According to RPBE//r²SCAN+rVV10, the reaction HCl(g) → Cl(surface) + 1/2 H2(g) on initially clean GaAs(110) after adsorption of 8.9 Cl atoms per nm² (simulation cell with a 1.35 nm² cross-section parallel to the surface) (remark: r2SCAN+rVV10 missed its lab check on metals; a rebuilt layer, which a real surface needn't reach) has a mean reaction energy between zero coverage and this coverage of -0.52 eV.
At the CCSD(T)//ωB97X-D3(BJ) level, Ru–C2H4 bond cleavage in gas-phase Ru(C2H4) (remark: not checked against measurements; an atom's spin-orbit lowering may be too small) shows a BDE at 0 K of 1.45 eV.
At the r²SCAN+rVV10 + harmonic transition-state theory on rescaled rev-vdW-DF2 geometries and vibrations level, O out-diffusion at the Si-terminated C54-TiSi2(111) surface (axes a < b < c, the most weakly bound atom of an adsorbed layer of 10.3 O atoms/nm² (7 per cell), with the others left on the surface, from its most stable site 2.15 to 4.3 Å deep to that up to 2.15 Å deep) (remark: not checked against measurements; the clean surface is partly reconstructed; rough, as the saddle is mainly a motion of other atoms) shows a log₁₀ k (T = 200 °C, k in s⁻¹) of 10.1, a log₁₀ k (T = 300 °C, k in s⁻¹) of 10.6 and a log₁₀ k (T = 400 °C, k in s⁻¹) of 11.0.
According to transition-state theory on rev-vdW-DF2//r²SCAN+rVV10, the reaction Hf-O-H* + GaMe3 → Hf-O-GaMe2* + CH4 (next cycle's ligand exchange; following O-H* + HfCl4 → O-HfCl3* + HCl and then O-HfCl3* + H2O → O-HfCl2(OH)* + HCl and then O-HfCl2(OH)* + H2O → O-HfCl(OH)2* + HCl and then O-HfCl(OH)2* + H2O → O-Hf(OH)3* + HCl; the grafted Hf is bonded to one O and one OH of the surface) on hydroxylated α-cristobalite SiO2(101) with 4.9 single silanols per nm² (cell cross-section 1.63 nm² parallel to the surface) (remark: r2SCAN+rVV10 missed its lab check on barriers) has a lg(k/s⁻¹), adsorbed state → TS, at 300 °C of 6.7 and a lg(k/s⁻¹), adsorbed state → TS, at 400 °C of 7.5.